First-principles data

compound	space group	system	functional	result
O6 Si2 Ti1	P4<sub>3</sub>2<sub>1</sub>2	(103) surface	r2SCAN	surface energy 1.42 J/m²
Al2 Li1 Mg15 Te18	P-1	-	r2SCAN	shear modulus 12 GPa; Young's modulus 33 GPa
Na3NbO4	C2/m	-	HSE06	calculated band gap 5.62 eV
Cr8 Se13	P-1	-	r2SCAN	net magnetic moment 1.05 μB per atom
Cu1 Mg4 O5	C2/m	-	r²SCAN+U	largest atomic moment 0.66 μB; magnetisation 0.00 T; lead of parallel spins over the best other order -51 meV per magnetic atom
ordered AcSb<sub>0.5</sub>As<sub>0.5</sub>	R-3m	-	r²SCAN+rVV10	shear modulus 37 GPa; Young's modulus 91 GPa
Cu2 Hg1 Sn1 Te4	P2<sub>1</sub>/m	non-spin-polarized	r²SCAN+rVV10	volume 29.4 Å³ per atom
Zr4TiC5	R-3m	-	r2SCAN	mean surface energy of the equilibrium shape 1.67 J/m²; share of the equilibrium shape on its main form of face 100 %; flatness of the equilibrium shape 1; elongation of the equilibrium shape 1; sphericity of the equilibrium shape 0.81; formation energy of a 5 nm particle -0.765 eV per atom